Calculated properties

Q: What does r2SCAN+U give for the chromium plutonium oxide CrPuO₃ in Pnma, #62?
A: The total magnetic moment per atom is 1.0 μ_B/atom.